Calculated properties

HfSiO$_{4}$ (F$\bar{4}$3m) by GLLB-SC → computed bandgap energy 9.34 eV [expt.: HfSiO4 (amorphous): band gap = 6.0 eV]